First-principles data

Crystal  Symmetry  Case  Method  Outer atoms move out from slab middle (Li) [Å]
Li3PrSb2(10-10) surface  P-3m1  terminated by Li (out of LiSb), with Sb (out of LiSb) and LiPr beneath  r²SCAN  0.02